DFT results

crystal  space group  theory  energy of formation [eV/atom]
Be3RhN3  P63/mmc  DFT (r2SCAN)  -0.58
ScOHF2  Pmc2_1, orthorhombic  DFT (r2SCAN)  -3.23
Ni2RaP4  Immm, orthorhombic  DFT (r2SCAN)  -0.70
MgP2O6  C222, orthorhombic  hybrid DFT (HSE06)  -2.44